| crystal | space group | theory | result |
|---|---|---|---|
| Ag<sub>2</sub>HfF<sub>6</sub> (silver hafnium fluoride) | P4<sub>2</sub>/mnm | DFT (r2SCAN) | average volume of silver atoms by Bader partitioning 21.0 Å^3; average volume of hafnium atoms by Bader partitioning 9.8 Å^3; average volume of fluorine atoms by Bader partitioning 16.1 Å^3 |
| Mg-Rh-Zn compound MgRhZn<sub>4</sub> | Pmma | DFT (r2SCAN) | lightness (L*) 80; redness (a*) 2; CIELAB b* 1; C* 2 |
| Ag1 B2 Cu1 F8 | P-3m1 | r2SCAN+SOC | hole-band spin splitting 0.00 meV; spin-splitting parameter α of the valence band 0.00 eV Å; CB spin splitting 0.00 meV; spin-splitting strength α in the conduction band 0.00 eV Å |
| SrRh<sub>2</sub>GaGe (strontium rhodium gallium germanide) | P4/nmm | DFT (r2SCAN) | principal component of the electric field gradient at the strontium site 0.94 ×10²¹ V/m²; EFG asymmetry parameter η at the Sr site 0.00; absolute value of eQV_zz/h at the strontium nucleus 6.96 MHz; highest zero-field quadrupole resonance frequency of the Sr nuclei 1.16 MHz; principal component of the electric field gradient at the gallium site -0.98 ×10²¹ V/m²; EFG asymmetry parameter η at the Ga site 0.00 |